Calculated properties

crystal & system & method & remark & C_Q(⁶⁷Zn) [MHz] & EFG asymmetry parameter η \\
\hline
low-density a-InGaZnO$_{4}$ model with ρ = 5.53 g·cm⁻³ & Zn atom (bonded to 4 O; 3.33 Å from the defect) at an O vacancy holding one H (charge -1; as H on metal; the missing O was bonded to 3 In and 1 Ga; nearest metals Ga at 2.0 Å, In at 2.2 Å, In at 2.3 Å, In at 2.7 Å and In at 3.0 Å) & r2SCAN & such values missed their lab check; a learned potential made the glass; metals trap two of the electrons, and in HSE06 such forms are almost never as stable as charge +1 & 16.5 & 0.77 \\